Simulation summary

| compound | system | functional | remark | gas-phase ΔE_el part of the activation Gibbs energy at 25 °C [kJ mol⁻¹] | implicit solvation term in ΔG‡ (25 °C) [kJ mol⁻¹] | zero-point energy contribution to the Gibbs free energy of activation at 25 °C [kJ mol⁻¹] | thermal enthalpy component of the free energy barrier at 25 °C [kJ mol⁻¹] | entropic component of the activation free energy (−TΔS, 25 °C) [kJ mol⁻¹] |
|---|---|---|---|---|---|---|---|---|
| the aqueous oxidation of the Si-Si bond of Si(OH)3-SiH3 (a cluster model of silicon) by H2O2 with NH3 | 3 further explicit waters, etchant at 1 mol/L, its parts already together, multistep oxidation | ωB97M-V/SMD//B3LYP-D4 | this method missed its lab check | -11.0 | -4.1 | 13.9 | -2.9 | 60.0 |
| Si–Si bond scission by OH⁻ in water for the silicon model cluster Si(SiH3)F2–SiH3 | 1 M etchant, 3 more waters treated explicitly, associative channel | ωB97M-V/SMD//B3LYP-D4 | this method missed its lab check | 43.7 | 2.5 | -4.0 | -1.8 | 3.0 |
| oxidation of the Si-Si bond in the silicon cluster model Si(SiH3)F2-SiH3 by Cl2 in aqueous solution | with 3 extra water molecules treated explicitly, 1 mol L⁻¹ etchant, oxidation via a multistep mechanism | ωB97M-V/SMD//B3LYP-D4 | this method missed its lab check | 30.9 | -35.5 | 8.6 | -5.7 | 66.3 |
| aqueous cleavage of the Si-O bond of Si(OSi(OH)3)2F-OSi(OH)3 (a cluster model of SiO2) by H3PO4 | 1 M etchant, 3 more waters treated explicitly, associative channel | ωB97M-V/SMD//B3LYP-D4 | this method missed its lab check | -90.6 | 84.1 | 8.8 | -8.8 | 79.3 |
| water-induced Al–O bond scission in aqueous AlF2(H2O)-OAl(OH)2(H2O) (a molecular model of Al2O3) | pure-water hydrolysis, 3 explicit water molecules added | ωB97M-V/SMD//B3LYP-D4 | this method missed its lab check; the metal has fewer neighbors than in many solids, so may react far more easily than its film; the metal may hold too few waters; ωB97M-V's barriers on metals are below measured ones; forms with a further bridge, which can be much lower, were left out | 48.3 | -1.8 | 0.0 | -3.2 | 6.6 |
| H3PO4-induced splitting of the Si–N bond in a water-solvated silicon nitride cluster (Si(NH2)2F-NHSiH3) | 1 further explicit water, etchant at 1 mol/L, associative path | ωB97M-V/SMD//B3LYP-D4 | this method missed its lab check; probably overstates the barrier, as another protonated group would leave first; ωB97M-V's Si-N barriers are far below those from measured etch rates | 51.1 | -27.9 | 0.0 | -2.3 | 7.3 |
| aqueous-phase reaction in which HO2⁻ oxidizes the Ge-Ge bond of the germanium model cluster Ge(GeH3)F2-GeH3 | with 3 extra water molecules treated explicitly, 1 mol L⁻¹ etchant, oxidation via a multistep mechanism | ωB97M-V/SMD//B3LYP-D4 | this method missed its lab check; probably too high, as this functional overestimates saddles with a long O-O bond; ωB97M-V's barriers for Ge and SiGe are far above those from measured etch rates | 87.6 | 7.2 | -8.7 | 0.7 | 0.4 |
| hydrolytic cleavage in water of the silicon–chlorine bond on a halogen-etched silicon surface modeled as a SiH2(SiH3)–Cl cluster | pure water, 3 explicit water molecules added, via the associative pathway | ωB97M-V/SMD//B3LYP-D4 | this method missed its lab check; rough, as its top isn't a saddle | -13.5 | -1.3 | 1.7 | 3.5 | 33.2 |
| aqueous Si–N hydrolysis (cluster: Si(CH3)3-NHSiH3, model for: SiCN, reagent: H2O, assisting species: H3PO4) | with 3 extra water molecules treated explicitly, 1 mol L⁻¹ etchant, direct pathway involving no adduct | ωB97M-V/SMD//B3LYP-D4 | this method missed its lab check; ωB97M-V's Si-N barriers are far below those from measured etch rates | 29.0 | -40.0 | 5.0 | 0.9 | 53.1 |
| Si-H bond cleavage in Si(GeH3)2(SiH3)-H (SiGe cluster model) by aqueous OH⁻ | 1 M etchant, 3 more waters treated explicitly, associative channel | ωB97M-V/SMD//B3LYP-D4 | this method missed its lab check | -65.4 | 83.4 | 4.0 | -2.7 | 59.7 |
| the aqueous cleavage of the Si-N bond of Si(OH)3-NH2 (a cluster model of silicon nitride) by water (helped by H2PO4⁻) | 3 further explicit waters, etchant at 1 mol/L, associative path | ωB97M-V/SMD//B3LYP-D4 | this method missed its lab check; ωB97M-V's Si-N barriers are far below those from measured etch rates | -4.0 | -32.9 | 7.2 | -2.6 | 55.2 |
| Si-N bond breaking by F⁻(aq) in SiCN modeled as a Si(CH3)(NH2)2-NHSiH3 cluster | 1 M etchant, 3 more waters treated explicitly, associative channel | ωB97M-V/SMD//B3LYP-D4 | this method missed its lab check; ωB97M-V's Si-N barriers are far below those from measured etch rates | -10.2 | 24.0 | 11.1 | -9.4 | 75.9 |
| silicon–hydrogen bond cleavage in Si(OH)F2-H by HF under aqueous conditions | 1 M etchant, 3 more waters treated explicitly, associative channel | ωB97M-V/SMD//B3LYP-D4 | this method missed its lab check | 76.9 | -59.2 | 1.3 | 0.5 | 44.2 |
| aqueous oxidation of the Si-Si bond of SiH(OSiH3)2-SiH3 (a cluster model of silicon's native oxide) by peracetic acid | with 3 extra water molecules treated explicitly, 1 mol L⁻¹ etchant, oxidation via a multistep mechanism | ωB97M-V/SMD//B3LYP-D4 | this method missed its lab check | 54.3 | -35.0 | 1.5 | -2.9 | 63.5 |
| wet-etch step in which aqueous HF2⁻ cleaves the SiC or SiCO model cluster Si(OH)3-CH(SiH3)2 at the Si-C bond | 1 M etchant, 3 more waters treated explicitly, associative channel | ωB97M-V/SMD//B3LYP-D4 | this method missed its lab check | -57.7 | 108.9 | 10.5 | -2.2 | 58.5 |
| wet-chemical scission of the gallium silicate model compound Ga(OH)2(H2O)–OSi(OH)3 at its Ga–O linkage by HF combined with H3O⁺ in aqueous medium | route starting with metal binding of the new group, in 1 M pre-associated etchant with 3 extra explicit solvent waters | ωB97M-V/SMD//B3LYP-D4 | this method missed its lab check; the metal has fewer neighbors than in many solids, so may react far more easily than its film; the metal may hold too few waters; ωB97M-V's barriers on metals are below measured ones; forms with a further bridge, which can be much lower, were left out | 95.5 | -43.3 | -12.6 | -1.1 | 1.2 |
| the aqueous cleavage of the Si-O bond of SiF3-OGe(OH)3 (a cluster model of SiGe's oxide) by water | 3 further explicit waters, in pure water, associative path | ωB97M-V/SMD//B3LYP-D4 | this method missed its lab check | -23.0 | -13.7 | 10.8 | -4.8 | 57.3 |
| F⁻-induced Si–Si bond scission in the silicon model cluster Si(SiH3)2(OH)–SiH3 in water | no further explicit waters, etchant at 1 mol/L, associative path | ωB97M-V/SMD//B3LYP-D4 | this method missed its lab check; with so few waters the separated reactants lie too high, so the etchant seems too reactive | 38.5 | -3.2 | -5.9 | -0.4 | -1.3 |
| aqueous cleavage of the Si-N bond of Si(SiH3)2(NH2)-NHSiH3 (a cluster model of silicon-rich nitride) by acid hydrolysis with H3O⁺ | 1 M etchant, 3 more waters treated explicitly, associative channel | ωB97M-V/SMD//B3LYP-D4 | this method missed its lab check; ωB97M-V's Si-N barriers are far below those from measured etch rates | 50.4 | -22.7 | -3.1 | -6.4 | 13.0 |
| H3PO4-induced Si–O scission of Si(NHSiH3)2(OH)-OSiH3 (SiON cluster model) in water | 1 M etchant, 3 more waters treated explicitly, associative channel | ωB97M-V/SMD//B3LYP-D4 | this method missed its lab check | -44.1 | 6.8 | 26.8 | -8.6 | 78.5 |
| aqueous-phase reaction of two molecules of HF with the low-k SiCOH model cluster Si(CH3)(OH)2–OSiH3 that breaks the Si–O bond | 3 extra explicit H2O, [preassociated etchant] = 1 M, associative mechanism | ωB97M-V/SMD//B3LYP-D4 | this method missed its lab check | 52.5 | -49.8 | 12.5 | -0.3 | 53.2 |
| wet-etch step in which aqueous NH2OH, reacting through its O, breaks the W-O bond of WO2(OH)-OWO2OH (cluster model for WO3) | microsolvated by 3 extra waters, 1 mol/L etchant, metal binds the entering ligand first | ωB97M-V/SMD//B3LYP-D4 | this method missed its lab check; rough, as its top isn't a saddle; B3LYP-D4 and ωB97M-V disagree, so the saddle may be misplaced; the metal has fewer neighbors than in many solids, so may react far more easily than its film; the metal may hold too few waters; ωB97M-V's barriers on metals are below measured ones; forms with a further bridge, which can be much lower, were left out | 15.9 | 62.1 | -3.7 | -1.5 | -0.3 |
| the aqueous cleavage of the Si-O bond of Si(CH3)2(OSi(CH3)3)-OSi(CH3)3 by OH⁻ | 3 further explicit waters, etchant at 1 mol/L, associative path | ωB97M-V/SMD//B3LYP-D4 | this method missed its lab check | -66.6 | 69.9 | 21.6 | -5.3 | 67.9 |
| aqueous cleavage of the Si-H bond of Si(SiH3)(NH2)(OH)-H (a cluster model of silicon with nitrogen) by OH⁻ | 1 M etchant, 3 more waters treated explicitly, associative channel | ωB97M-V/SMD//B3LYP-D4 | this method missed its lab check | 34.1 | 6.6 | -1.1 | -3.5 | 8.5 |
| Si–O bond cleavage in Si(OH)3-OSiH3 (a cluster model of SiO2) by HF in aqueous solution | no further explicit waters, etchant at 1 mol/L, associative path | ωB97M-V/SMD//B3LYP-D4 | this method missed its lab check | 54.9 | -4.0 | 11.0 | -4.9 | 38.9 |
| wet-etch step in which aqueous OH⁻ cleaves the SiC or SiCO model cluster SiF3-CH2SiH3 at the Si-C bond | 1 M etchant, 3 more waters treated explicitly, associative channel | ωB97M-V/SMD//B3LYP-D4 | this method missed its lab check | 151.0 | -8.6 | -10.3 | -4.0 | 9.6 |
| aqueous-phase hydrolysis of the Ga-P linkage by H3O⁺ in the GaCl2(H2O)-PH2 cluster representing GaP | 3 additional explicit water molecules, 1 M etchant, hydrolysis | ωB97M-V/SMD//B3LYP-D4 | this method missed its lab check; the metal has fewer neighbors than in many solids, so may react far more easily than its film; the metal may hold too few waters; ωB97M-V's barriers on metals are below measured ones | -20.6 | 23.4 | 0.5 | -4.3 | 63.8 |
| the aqueous oxidation of the Si-H bond of Si(OSiH3)3-H (a cluster model of silicon's native oxide) by H2O2 with HCl | 3 further explicit waters, etchant at 1 mol/L, its parts already together, multistep oxidation | ωB97M-V/SMD//B3LYP-D4 | this method missed its lab check | 73.1 | -7.6 | 0.4 | -3.0 | 63.8 |
| aqueous cleavage of the B-O bond of [B(OH)F2-OSiH3]⁻ (a cluster model of borosilicate glass) by HF | dissociative route in 1 M etchant with 3 extra explicit solvent waters | ωB97M-V/SMD//B3LYP-D4 | this method missed its lab check; rough, as its top isn't a saddle | -29.9 | 57.0 | 2.7 | 3.8 | 39.8 |
| Si–C scission (cluster: Si(OSiH3)(OH)2-CH3, model for: low-k SiCOH, etchant: aq. F⁻) | 1 M etchant, 3 more waters treated explicitly, associative channel | ωB97M-V/SMD//B3LYP-D4 | this method missed its lab check | 12.9 | 89.3 | 2.4 | -3.8 | 63.4 |
| reaction of the OH⁻ anion with Ga(OH)2(H2O)–NH2 (model compound for GaN) that cleaves the Ga–N linkage in water | 3 additional explicit water molecules, 1 M etchant, hydrolysis | ωB97M-V/SMD//B3LYP-D4 | this method missed its lab check; the metal has fewer neighbors than in many solids, so may react far more easily than its film; the metal may hold too few waters; ωB97M-V's barriers on metals are below measured ones | 34.4 | -18.1 | -7.1 | 2.2 | -7.2 |
| rupture of the Si–Si bond in Si(SiH3)F2-SiH3 (a cluster representing silicon) by hydrolysis in aqueous medium with HF as promoter | 1 M etchant, 3 more waters treated explicitly, associative channel | ωB97M-V/SMD//B3LYP-D4 | this method missed its lab check | 85.8 | -48.1 | 2.9 | -1.4 | 56.3 |